Calculated properties

Calculations on the band of the symmetric C-H stretch of CH2 bonded to two C (one mode per cell) at the reacting site after the step O-H* + Ru(EtCp)2 → O-Ru(EtCp)* + EtCpH on (0001)-oriented α-Al2O3 with a hydroxylated surface (15.3 bridging OH sites/nm²) (1.4 nm² supercell) with r2SCAN+rVV10 (remark: not checked against measurements; the product may have lower forms) yield an IR intensity per cell with the field normal to the surface of 4.6 km/mol.